Simulation summary

| Formula | Case | Theory | Remark | Orders of magnitude by which uptake on Co(0001) is faster than on SiO2 at 250 °C | Orders of magnitude by which uptake on Co(0001) is faster than on SiO2 at 400 °C | Orders of magnitude by which uptake on Co(0001) is faster than on SiO2 at 550 °C |
|---|---|---|---|---|---|---|
| clean Co(0001) vs. amorphous SiO2 with 4.1 OH/nm² | initial uptake of MoCl5 after the inhibitor aniline (100 Pa; a full layer wherever it stays), under 10 Pa of precursor | transition-state theory on r²SCAN+rVV10 (no better than guessing on published processes) | this method missed its lab check on sticking probabilities; first steps on ideal surfaces, not a film's selectivity; one patch of a glass that a learned potential made; the slab has a lower form; this approach missed its lab check on selectivity; uptake on Co(0001) may be too high; uptake on SiO2 may be too low | 1.0 | 1.8 | 2.2 |